Computed values

YRu4B4 (I41/acd), (101) surface, ending in B over Ru | r2SCAN | E_vac − EF 4.3 eV
NiB(110) slab (Cmcm, no. 63), top layer Ni, then B | r2SCAN | E_vac − EF 4.8 eV
hexagonal La2O3, complex of a Ge substitutional on La and a missing O atom | r2SCAN | binding energy for Ge_La^{•} + V_O^{••} -> (Ge_La–V_O)^{•••} (energy cost of separating the pair) 0.39 eV | binding energy for Ge_La′ + V_O^{••} -> (Ge_La–V_O)^{•} (energy cost of separating the pair) 1.50 eV | binding energy for Ge_La′ + V_O^{×} -> (Ge_La–V_O)′ (energy cost of separating the pair) 1.23 eV | binding energy for Ge_La′′′ + V_O^{×} -> (Ge_La–V_O)′′′ (energy cost of separating the pair) 1.70 eV
RuSi4P4 (P1), S on P's site, site 1a at 0.16 0.02 0.32, in the growth that favours it most | r²SCAN with HSE06 band edges (remark: further charges may be stable) | formation energy (charge +1, Fermi level at VBM) -0.35 eV | formation energy (charge 0, Fermi level at VBM) 1.67 eV | formation energy (charge -1, Fermi level at VBM) 3.50 eV